Computed values

EAM (force field) run on Ag3Pd (I4/mmm, No. 139) finished: energy relative to the Pm-3m phase = 2.00 meV/atom
PBEsol+SOC run on VZn3 (P63/mmc) (remark: doubtful: it includes the strain energy of another functional's geometry) finished: energy relative to the Pm-3m phase = 86.99 meV/atom
r²SCAN+rVV10 run on InTi3 (Pmmn, No. 59) (remark: doubtful: it includes the strain energy of another functional's geometry) finished: energy relative to the Pm-3m phase = -18.06 meV/atom
TM run on KTaO3 (R-3) finished: energy relative to the Pm-3m phase = 72.58 meV/atom